Calculated properties

Cd₂HgSe₂Te (Cm) was studied in DFT-r2SCAN, where its atomic volume equals 31.1 Å³/atom.

intermetallic TaNb₈ (I4/mmm) was studied in DFT-PBEsol, where its atomic volume equals 17.5 Å³/atom.

Within DFT-PBEsol, intermetallic La₂RuPd (Fm3̄m) is found to have an atomic volume of 22.5 Å³/atom.

Within DFT-r2SCAN, BaNiGe₃ (barium nickel germanide) (Fmm2) is found to have an atomic volume of 20.3 Å³/atom.

β1-trinickel silicide was studied in TM, where its atomic volume equals 10.4 Å³/atom.

LaY3Sb3Bi (Immm) was studied in MACE-MPA-0 (machine-learned potential), where its atomic volume equals 31.8 Å³/atom.

Within HSE12s+SOC, intermetallic Ca₄MgIn₃ (R3̄m) is found to have an atomic volume of 29.3 Å³/atom.

ZnGe₂O₅ (C2/c) was studied in rigid-ion Morse (force field), where its atomic volume equals 11.3 Å³/atom.